First-principles data

Formula	Symmetry	System	Theory	Remark	Result
K2Ag2GeS4	Fddd	(001) surface, 5.2 Å film	r2SCAN meta-GGA	-	surface energy 0.2 J/m²
Ca3IrIn3Ge2	P-62m	(10-10) surface, 19.0 Å film	r2SCAN meta-GGA	-	mean distance to the nearest neighbour 2.877 Å; distance between the film's outermost nuclei 17.84 Å; shortest distance between two atoms 2.774 Å
hexagonal AlCoU	P-62m, hexagonal	(10-10) facet, 16.7 Å thick film	DFT (PBEsol)	-	spin polarisation near the Fermi level 49.93 %
triclinic La3Sr3Na3O2F16	P1, triclinic	near configuration	HSE06 hybrid DFT	-	lattice constant a 7.197 Å; lattice constant b 7.394 Å; lattice constant c 7.488 Å; shortest distance between the two O atoms 1.477 Å
Ge4Si11C	Pm	neutral Si vacancy (site 3 of 11), 32-atom cell, from the pure elements	MACE-MPA-0 (machine-learned potential)	-	formation energy 2.3 eV
tetragonal AgAuHf	P4/mmm, tetragonal	-	DFT (PBEsol)	-	density of states within about 0.2 eV of the Fermi level 0.489 states/eV per atom; elastic constant C11 164.9 GPa; elastic constant C12 168.9 GPa; elastic constant C13 119.9 GPa; elastic constant C33 272.6 GPa; elastic constant C44 66.44 GPa
monoclinic AlGa6As4Sb3	Cm, monoclinic	Bi incorporated on the Sb sublattice (site 3 of 3), 1-in-9 replacement	r2SCAN+SOC	doubtful: it includes the strain energy of another functional's geometry	substitution energy 0.7 eV
triclinic Al4B2N2As3P	P1, triclinic	-	MGGAC	-	hole mass (harmonic mean over directions) 0.425 m_e
orthorhombic Al3InPd4La2	C222, orthorhombic	neutral Al-on-La antisite defect, 30-atom supercell	HSE06 hybrid DFT	-	density of states within about 0.4 eV of the Fermi level 0.486 states/eV per atom
orthorhombic Sr2Ba2SeTe3	Cmmm, orthorhombic	-	HSEsol	-	theoretical band gap 2.3 eV
rhombohedral AlZnSbTe	R3m, rhombohedral	(11-20) facet, 6.5 Å thick film	DFT (PBEsol)	-	ionization potential 5.1 eV
Y3CuAl3	P-1	neutral Cu-on-Al antisite (next to 3 Cu), 28-atom cell, from the pure elements	BEEF-vdW	doubtful: it includes the strain energy of another functional's geometry	formation energy 0.7 eV
orthorhombic Y2CaTe3	Immm, orthorhombic	(010) facet, 12.2 Å thick film	DFT (PBEsol)	-	work function 3.0 eV
rhombohedral InScRb2Cl6	R-3, rhombohedral	neutral Rb vacancy, 30-atom supercell	WC	-	net spin moment of the cell 0.998 μB; largest spin moment on one atom 0.404 μB
cubic SnCoMnTi	F-43m, cubic	-	r2SCAN+rVV10	-	volume 14 Å³ per atom
tetragonal ZrHf3O8	I-42m, tetragonal	Bi incorporated on the Zr sublattice, 1-in-5 replacement	r2SCAN meta-GGA	-	net spin moment of the cell 1 μB; largest spin moment on one atom 0.156 μB